According to SCAN+rVV10, PtTa₈ (I4/mmm) (remark: doubtful: it includes the strain energy of another functional's geometry) has a formation energy of -0.2 eV per atom.
At the SCAN+rVV10 level, ordered Cs₀.₇₅Na₀.₂₅Te (Immm) shows a directionally averaged hole effective mass (harmonic mean) of 1.027 m_0.
At the HSE06 level, Ga₂O₆SnZn (R3) (uniaxially strained by +3% along [112̄0], zero transverse strain) shows a calculated E_g^dir of 3.517 eV, an elastic strain energy of 9.437 meV atom⁻¹ and an axial stress under uniaxial loading (tensile positive) of 9.734 GPa.
According to r2SCAN, Pd8Zn2Pb (C2/m) has a mass per unit volume of 11.65 g/cc, a mean NN distance of 2.630 Å, an a of 13.94 Å, a unit-cell edge length b of 4.069 Å, a c of 6.245 Å and an interaxial angle β in the conventional cell of 106.8 °.
According to LDA, Pd3Pt2Fe3 (R-3m) (remark: not the ground state; doubtful: it includes the strain energy of another functional's geometry) has a formation energy of 0.1 eV per atom.
At the r2SCAN level, NiAg8 (I4/mmm) shows an a of 8.616 Å, a c of 4.004 Å, a mass per unit volume of 10.30 g/cc, a mean NN distance of 2.809 Å, a shortest bond length from Ni to its first coordination sphere of 2.810 Å and a first-shell Ni bond distance (max.) of 2.829 Å.
According to PET-OMat-S (machine-learned potential), AuCu₃Sn₆ (R3̄m) has an elastic stiffness constant C44 of 22.48 GPa, a ν_H of 0.366, a v_L (polycrystal) of 3.359 km/s, a polycrystalline shear wave velocity of 1.544 km/s and an elastic Debye temperature θ_D of 184.2 K.
According to WC, In₂Pb₇ (P3̄1m) (keeping the In₂Sn₇ lattice) has a calculated band gap of 0.0 eV.